First-principles data

Calculations on CaSiSr (P-62m) with r²SCAN yield a lattice constant a of 8.067 Å, a unit-cell edge length c of 4.859 Å, a mass density of 2.834 g/cm^3, an avg. NN distance r<sub>NN</sub> of 3.172 Å and an average distance between Si and its 9 nearest neighbours of 3.285 Å.
With r²SCAN, we obtain for Al<sub>Ga</sub> in GaO<sub>5</sub>ScSr<sub>2</sub> (Cm) (1 in 4) a lattice constant a of 8.232 Å, a cell length b of 15.06 Å, a unit-cell edge length c of 5.704 Å, a ⟨d⟩ from the doped site to its 4 NNs of 1.781 Å and a volume change per atom of -0.749 %.
With r²SCAN, we obtain for As<sub>Se</sub> in ordered SnSe<sub>0.25</sub>Te<sub>0.75</sub> (P2/c) (1 in 4) (remark: doubtful: the cells may differ in a second way, such as a distortion that only some of them made, so their differences needn't come from the stated change) a lattice constant a of 7.671 Å, a cell length b of 9.043 Å, a unit-cell edge length c of 7.657 Å, a ⟨d⟩ from the doped site to its 6 NNs of 2.960 Å and a volume change per atom of 0.737 %.
Calculations on Sc<sub>Y</sub> in CrB-type yttrium monosilicide (Cmcm) (1 in 16) with r²SCAN yield a lattice constant a of 4.267 Å, a cell length b of 10.53 Å, a unit-cell edge length c of 3.829 Å, a ⟨d⟩ from the doped site to its 7 NNs of 2.956 Å and a volume change per atom of -0.997 %.
With r²SCAN, we obtain for Sc<sub>La</sub> in FeLa<sub>2</sub>LiO<sub>6</sub> (R-3) (1 in 8) (remark: not the ground state) a lattice constant a of 5.446 Å, a unit-cell edge length c of 13.07 Å, a ⟨d⟩ from the doped site to its 9 NNs of 2.471 Å and a volume change per atom of -0.190 %.
Calculations on S<sub>P</sub> (site 1 of 3) in ordered InP<sub>0.375</sub>Sb<sub>0.625</sub> (P4mm) (1 in 6) with r²SCAN yield a lattice constant a of 5.807 Å, a unit-cell edge length c of 12.70 Å, an average distance from the dopant site to its nearest neighbor of 2.095 Å and a volume change per atom of 0.698 %.
Calculations on Br<sub>O</sub> (6-fold site) in Cu<sub>2</sub>O<sub>3</sub>Sr (Pmmn) (1 in 24) with GGA-PBEsol yield a lattice constant a of 3.964 Å, a cell length b of 11.55 Å, a unit-cell edge length c of 3.549 Å, a ⟨d⟩ from the doped site to its 2 NNs of 2.241 Å and a volume change per atom of 4.080 %.
Calculations on Mg9InGa2 (P4/mmm) with r²SCAN (remark: doubtful: the k-mesh, or the interpolation on it, may be too coarse) yield a lattice constant a of 4.359 Å and a unit-cell edge length c of 13.14 Å.
Calculations on Li<sub>Ge</sub> (site 2 of 2) in 4H-germanium (3.12% Li) with r²SCAN yield a lattice constant a of 3.995 Å, a unit-cell edge length c of 13.23 Å and a volume change per atom of 0.211 %.
Calculations on a (111)-oriented slab of BPd<sub>6</sub>Zn<sub>2</sub> (about 9 Å thick (on the ordered crystal's own axes)) with GGA-PBEsol yield a lattice constant a of 5.595 Å, an avg. NN distance r<sub>NN</sub> of 2.180 Å and a height difference Δz between the highest and lowest atoms of 6.863 Å.
Calculations on Al substituting for B in GaBNP (Pmc21) (1 in 8) with r²SCAN yield a lattice constant a of 3.275 Å, a cell length b of 5.717 Å, a unit-cell edge length c of 5.207 Å, a ⟨d⟩ from the doped site to its 2 NNs of 1.883 Å and a volume change per atom of 3.186 %.
With r2SCAN+D3(BJ), we obtain for Nb<sub>Ta</sub> (site 2 of 2) in 6R-tantalum disulphide (12.5% Nb) a lattice constant a of 3.342 Å, a unit-cell edge length c of 35.75 Å, a ⟨d⟩ from the doped site to its 6 NNs of 2.476 Å and a volume change per atom of 0.030 %.
With GGA-PBEsol, we obtain for P<sub>B</sub> (site 2 of 2) in B<sub>2</sub>Co<sub>5</sub>Ni (Pmn2<sub>1</sub>) (1 in 8) a lattice constant a of 6.544 Å, a cell length b of 5.202 Å, a unit-cell edge length c of 4.339 Å, a ⟨d⟩ from the doped site to its 8 NNs of 2.180 Å and a volume change per atom of 2.196 %.
With HSE06, we obtain for CaSiN2 (I-42d) a lattice constant a of 5.219 Å, a unit-cell edge length c of 7.034 Å, a mass density of 3.334 g/cm^3, an avg. NN distance r<sub>NN</sub> of 1.918 Å and a shortest interatomic distance of 1.749 Å.
Calculations on As<sub>N</sub> (site 1 of 6) in CN<sub>6</sub>Nb<sub>4</sub>Ta<sub>3</sub> (P3m1) (4.17% As) with r²SCAN yield a lattice constant a of 2.981 Å, a unit-cell edge length c of 20.30 Å, a ⟨d⟩ from the doped site to its 6 NNs of 2.384 Å and a volume change per atom of 2.268 %.
With r²SCAN, we obtain for Ni<sub>Pd</sub> in InPdTi<sub>2</sub> (P4/mmm) (1 in 8) a lattice constant a of 3.975 Å, a unit-cell edge length c of 4.264 Å, a ⟨d⟩ from the doped site to its 12 NNs of 2.844 Å and a volume change per atom of -0.816 %.